trigonal CaSnGe (space group No. 156) | r2SCAN meta-GGA | formation energy: -0.51 eV per atom
rhombohedral AlCmO₃ (space group No. 167) | r2SCAN meta-GGA | effective hole mass parallel to the ab plane: 2.0 m₀ | hole effective mass along the c axis: 2.3 m₀
Mn2Al3 (space group P4132) | r2SCAN meta-GGA | maximum integrated spin magnetization within an atomic sphere: 2.67 Bohr magnetons | energy by which the best altermagnetic configuration is favored over the best non-altermagnetic one: -73 meV per magnetic atom
SrCo4In2Ge4 (space group I-42m) | r2SCAN meta-GGA | number of electrons in occupied 4s states per Ge atom: 1.5 | centroid of the occupied Ge 4s PDOS (E_VBM = 0): -8.60 eV | number of electrons in occupied 4p states per Ge atom: 2.9 | centroid of the occupied Ge 4p PDOS (E_VBM = 0): -3.19 eV